amorphous In-Ga-Zn oxide (In:Ga:Zn = 3:2:1), Zn atom (bonded to 4 O; 2.51 Å from the defect) at an O vacancy with one H 2.8 Å away (charge -1; as H on metal; the missing O was bonded to 4 In; the metals nearest to the vacant site are In at 1.7 Å, In at 2.0 Å, In at 2.2 Å, In at 2.4 Å and Ga at 3.4 Å); HSE06 on r2SCAN geometries (remark: such values missed their lab check; a learned potential made the glass; it may ionize in a larger cell; metals trap two of the electrons, and in HSE06 such forms are almost never as stable as charge +1); ⁶⁷Zn quadrupolar coupling constant C_Q 31.8 MHz